DFT results

Formula  Symmetry  Theory  Result
TlCu2PSe3  #198  r2SCAN+rVV10  shear modulus G 4 GPa; Young's modulus 12 GPa
Mg2GeSiN4  #31  DFT (r2SCAN)  computed min. direct gap 3.07 eV